First-principles data

Cu₂HgGeS₂Se₂ (Fmm2), (1 1 0) surface plane, thickness t = 5.6 Å / HSE12 / calculated lowest direct bandgap 2.297 eV
MgZnS2 (P3m1), (11-20) surface, 9.7 Å film / HSE12 / calculated lowest direct bandgap 4.379 eV